First-principles data

Compound; Case; Functional; Remark; Shortest bond from adsorbate O to surface Co [Å]
O₃ adsorbate on the clean (0001) surface of cobalt; non-dissociative adsorption, θ = 1.19 nm⁻²; vdW-DF2; at best metastable, as a reacted form is lower in r2SCAN+rVV10; 1.86